## hexagonal LaPd6Ga4 in P-6m2, #187, (0001) slab, LaPd3Ga termination above Pd3Ga3 and, on the other side, Pd3Ga3 termination above LaPd3Ga
r²SCAN results
mean surface excess energy per unit area: 1.33 J/m^2
mean direction-averaged surface stress (tensile positive): 1.8 N/m

## monoclinic InGaZnO4 in P2/m, #10, interstitial hydrogen next to interstitial fluorine, ordered alloy phase
HSE06 results
μ_spin(q = +1): 1 μ_B
μ_spin(q = 0): 0 μ_B